Computed values

Within scalar-relativistic Hartree-Fock, the Ti–Pb pair (neutral atoms, isolated) (lowest electronic state found, relative to the separated-atom limit) (remark: not checked against measurements; lacks spin-orbit coupling, which matters here) is found to have an E_int at R = 1 Å of 197.0 eV, an E_int at R = 1.1 Å of 133.3 eV, an E_int at R = 1.2 Å of 91.72 eV, an E_int at R = 1.3 Å of 63.57 eV, an E_int at R = 1.4 Å of 44.39 eV and an E_int at R = 1.5 Å of 30.74 eV.